According to PBEsol ΔSCF on r²SCAN+rVV10 geometries, an N atom (in a molecule with no bond to the surface; bonded to 2 H and N; accepting 2 H bonds from O; one of 2 alike) of intact adsorbed N2H4 on amorphous SiO2 with 4.1 OH per nm² (coverage 0.69 per nm²) (remark: its lab check passed, but had no case like this; one small patch, and a learned potential made the glass; the surface is metastable, as it has a lower form) has a N 1s binding energy (referenced to the vacuum level of the adsorbate-free surface, calibrated to one measured line) of 407.03 eV.

According to HSE06 ΔSCF on r²SCAN+rVV10 geometries, a surface N atom (bonded to 2 H, and to O of the adsorbate; 1.1 Å above the adsorbate-free surface's top heavy atom) beside reacted O3 (split into O2 (on Si) and H2NO (with NH2 from the slab, with no bond to the surface)) on β-Si3N4(0001) with 6.0 NH2 and 6.0 NH per nm² (coverage 0.67 per nm²) (remark: its lab check passed, but had no case like this; other products may be lower; less sure, as electrons probably drifted into a level that the hole pulls down) has a N 1s binding energy (referenced to the vacuum level of the adsorbate-free surface, calibrated to one measured line) of 405.21 eV and a N 1s chemical shift referenced to the substrate's own N 1s line of 4.78 eV.